First-principles data

4H-SiC (P63mc), O_{i}-As_{Si} associate, 4H polytype, charge 0, spin 1/2, on the quasi-cubic site of Si, about C1 symmetry, nucleus: Si with 1 O at 1.63 Å and 3 C at 1.85 to 1.87 Å, with the most spin | HSE06 (remark: this charge is never the stable one; probably depends on the cell's size; the isotropic part lacks core polarization) | ²⁹Si isotropic hyperfine coupling constant: -111 MHz | anisotropic ²⁹Si hyperfine constant b (A∥ = a + 2b): -19.1 MHz
polar Pca2₁ Hf0.5Zr0.5O2 containing Gd on 6.25% of cation sites together with compensating O-site vacancies on 1.56% of O sites, (001) layer strained biaxially by +2%, random alloy modelled by a single Hf15Zr15Gd2O63 SQS, no domain walls, long axis as 1 and polarization direction as 3, fluorite taken as the nonpolar reference | PBEsol (remark: not checked against measurements) | piezoelectric strain coefficient d33,f of a clamped thin film, normal to the film plane: -6.06 pm/V
bare Mo(110), trimethylamine adsorbed, 1.12 nm² cell | rev-vdW-DF2//r2SCAN+rVV10 (remark: this method missed its lab check on desorption) | energy of molecular adsorption, with negative values meaning bound: -1.18 eV
the third intermediate in the aqueous oxidation of the Ge-Sn bond of GeF3-SnH3 (a cluster model of GeSn) by peracetic acid, 3 further explicit waters, etchant at 1 mol/L, multistep oxidation; at this point: with the bond broken and nothing in its place | B3LYP-D4/C-PCM | length of the Ge–Sn bond to the leaving group: 4.612 Å
clean m-ZrO2(-111), Si atom (bonded to N and 3 C) of intact adsorbed SiMe3(NMe2), coverage = 0.75/nm2 | r2SCAN on r2SCAN+rVV10 geometries | Bader effective charge of silicon in the ground state: 2.84 e | Bader charge on core-ionised Si, counting the hole's positive charge: 2.03 e | extra electrons in the adsorbate's Bader volumes with the core hole relative to the ground state (overestimate of charge transfer): 0.10
non-crystalline In-Zn oxide of metal composition In:Zn = 2:1, O atom (bonded to 4 In; 2.78 Å from the defect) at an O vacancy holding one H (charge +1; as H on metal; the missing O was bonded to 3 In; nearest metals In at 2.0 Å, In at 2.1 Å, In at 2.8 Å, In at 3.3 Å and In at 3.7 Å) | r2SCAN (remark: not checked against measurements; a learned potential made the glass; without the cell's charged background, about 0.2 eV higher per unit of positive charge; with the core hole its sign may differ) | initial-state oxygen 1s core-electron binding energy minus its mean value in the film without defects: 0.85 eV | O 1s binding energy shift in the initial-state approximation, relative to the same atom without the defect: 0.11 eV
a-Ta2O5 (4.7 OH/nm²), bis(cyclopentadienyl)ruthenium adsorbed, surface cell area 1.27 nm², p = 10 Pa | transition-state theory on rev-vdW-DF2//r2SCAN+rVV10 (remark: not checked against measurements; one patch of a glass that a learned potential made; the slab has a lower form) | log10 of the equilibrium site occupancy (fraction of sites) by the intact molecule at 250 °C, neglecting reactions: -4.4
clean TiN(100) surface, tetrakis(dimethylamido)hafnium adsorbed on a full inhibitor layer of butylphosphonic acid (bound by BuPO3H2 → PC4H10O3* + ½ H2; 5.6 per nm²), less one molecule per cell,, 1.78 nm² periodic slab model | rev-vdW-DF2//r2SCAN+rVV10 (remark: not checked against measurements) | energy of molecular adsorption, with negative values meaning bound: -0.51 eV
free-standing (100) film of 2 cation layers cut from body-centred tetragonal (P42/mnm) GaN, Miller indices referred to a 5.5 × 5.5 × 3.2 Å cell, clean surface | HSE06 on r2SCAN+rVV10 geometries (remark: not checked against measurements; the k-mesh can miss a band edge) | χ (bulk CBM, two-surface average): 2.91 eV
reaction SiH3SiH2SiH2* → SiH2SiH2* + SiH3* on Si-terminated PtSi(011) (axes b < a < c) | r2SCAN+rVV10//rev-vdW-DF2 (remark: not checked against measurements) | reaction energy E_rxn, non-interacting separate adsorbates: -1.61 eV
abstraction reaction Al(CH3)2Cl + Cl → Al(CH2)(CH3)Cl + HCl in the gas phase | PBE0-D3(BJ)//ωB97X-D3(BJ) (remark: the same calculation in ωB97M-V missed its lab check on activation energies; the saddle lies below the separated products) | enthalpy of activation at 298 K (doublet pathway, from separated reactants): -48.4 kJ/mol
4H-SiC (space group P6₃mc) in which Ge replaces 6.25% of the C atoms (3.0×10²¹ cm⁻³), neutral dopant in a periodic supercell, hexagonal site with 4 Si neighbors, undoped r2SCAN lattice parameters, 3m site symmetry, without SOC | TASK on r2SCAN geometries (remark: not checked against measurements; another form is close in energy, and other methods may prefer it) | doped-to-undoped conduction band velocity ratio at the filling level for one electron per dopant, corrected for supercell band folding: 0.93 | spectral weight retained by the unfolded CB at the energy that one electron per dopant would fill it to: 76 % | Ge-derived fraction of the conduction band (CB) at the nominal Fermi level for one electron per impurity: 5.3 % | projection of the pristine host conduction band onto the atom the dopant replaces, at the Fermi energy assuming one electron per dopant: 1.5 %
reaction Co(iPr-dad)* → Co* + iPr-dad* on Co/Si-terminated CoSi(100), iPr-dad: 1,4-diisopropyl-1,4-diazabutadiene | harmonic transition-state theory on RPBE//rev-vdW-DF2 (remark: the barrier may be too low, as DFT didn't follow the whole path; a much lower path may exist) | lg(k_fwd/s⁻¹) at 200 °C: -5.2 | lg(k_fwd/s⁻¹) at 300 °C: -2.0 | lg(k_fwd/s⁻¹) at 400 °C: 0.3 | 300 °C reverse rate constant per site at unit coverages, log10(k/s⁻¹): 4.2
adsorbed Al(CH3)BrCl on the Al-terminated γ-TiAl(110) surface | RPBE//rev-vdW-DF2 (remark: the same calculation in rev-vdW-DF2 missed its lab check on binding energies) | free energy of adsorption with harmonic vibrational contributions at 200 °C and 10 Pa: 0.37 eV | free energy of adsorption with harmonic vibrational contributions at 300 °C and 10 Pa: 0.64 eV | free energy of adsorption with harmonic vibrational contributions at 400 °C and 10 Pa: 0.91 eV
gas-phase reaction Al(CH3)2Br → Al(CH2)Br + CH4 | r2SCAN-D4//PBE0-D3(BJ) (remark: not checked against measurements) | ΔH_298K of reaction: 285.2 kJ/mol
gaseous ZnMe2(NCMe), name: (acetonitrile)dimethylzinc | ωB97X-D3(BJ) | r(Zn-C) (center to ligand): 1.957 Å | Zn–N distance: 2.507 Å | θ(C–Zn–C): 168 deg | smallest ∠(C–Zn–N): 95 deg | max. bond angle C-Zn-N: 97 deg
WS⁻ formation by electron attachment to gas-phase WOS with loss of a neutral oxygen atom | ωB97M-V//ωB97X-D3(BJ) (remark: not checked against measurements; a ground state's spin is unsure; spin-contaminated) | thermodynamic threshold (T = 0 K): 5.24 eV
fluorinated β-Ga2O3(010), θ(F) = 11.6 nm⁻², ligand transfer F* + GeCl4 → Cl* + GeFCl3, which hands Cl to a top Ga atom (originally bonded to 3 F and 2 O), in-plane supercell area: 1.37 nm2 | transition-state theory on RPBE//r2SCAN+rVV10 (remark: r2SCAN+rVV10 missed its lab check on barriers; the products lie above the transition state; the surface is metastable, as it has a lower form) | log10 of the reaction rate per free site (s⁻¹) from the gas at 1 Torr and 150 °C: -11.5 | log10 of the reaction rate per free site (s⁻¹) from the gas at 1 Torr and 250 °C: -9.3 | log10 of the reaction rate per free site (s⁻¹) from the gas at 1 Torr and 350 °C: -7.7
Ir (Fm-3m), Al_Ir–O_Ir pair (with O off-center), 2.89 Å pair in a 108-site cell, parent sites 2.72 Å apart, 1 host atom common to both first shells, O–Ir coordination number 3 | r2SCAN | shortest oxygen-iridium distance: 2.00 Å | off-center displacement of O: 1.09 Å
scission of surface-bound CCN into surface-bound CN and a carbon adatom on Ru(10-15) | harmonic transition-state theory on r2SCAN+rVV10//rev-vdW-DF2 (remark: the same calculation in rev-vdW-DF2 missed its lab check on barriers) | lg(k_fwd/s⁻¹) at 200 °C: 0.8 | lg(k_fwd/s⁻¹) at 300 °C: 2.9 | lg(k_fwd/s⁻¹) at 400 °C: 4.4 | 300 °C reverse rate constant per site at unit coverages, log10(k/s⁻¹): -4.2
zinc-blende AlP (F-43m), Zr on Al's site, charge +1, no free-carrier scattering, 1e20 defects/cm³, 300 K, relaxation-time approximation | r2SCAN + T-matrix and Boltzmann transport (remark: this method missed its lab check on dopants that give free carriers; the defect's scattering is probably a little low) | frequency up to which the spectral thermal conductivity integrates to 50% of κ_lat: 3.6 THz | phonon MFP at 50% thermal conductivity accumulation: 80 nm
a-In–Ga–Zn–O with cation ratio In:Ga:Zn = 2:2:1, O atom (bonded to 1 In, 2 Ga and 1 Zn at 1.87 to 2.24 Å), sample 3, generated by quenching, no defect introduced | r2SCAN (remark: such values missed their lab check; a learned potential made the glass) | ¹⁷O quadrupole coupling C_Q (eQV_zz/h): 3.45 MHz | quadrupolar asymmetry parameter ηQ: 0.51
wz-AlN with a cation-site In concentration of 33.3%, (0001) film, equibiaxial strain -2%, one SQS realization, cell contents Al32In16N48 | r2SCAN+rVV10 | effective coordination number of aluminum: 4.0 | mean Al bond length: 1.890 Å | effective coordination number of indium: 4.0 | mean In bond length: 2.109 Å | effective coordination number of nitrogen: 3.7 | mean N bond length: 1.932 Å
the gas-phase reaction Ge(NEtMe)4 + HF → GeF(NEtMe)3 + HNEtMe | ωB97M-V//PBE0-D3(BJ) (remark: not checked against measurements) | ΔH_298K for the reaction: -55.0 kJ/mol | Gibbs free energy change of the reaction at 298 K and 1 bar: -76 kJ/mol | Gibbs free energy change of the reaction at 500 K and 1 bar: -90 kJ/mol | Gibbs free energy change of the reaction at 700 K and 1 bar: -104 kJ/mol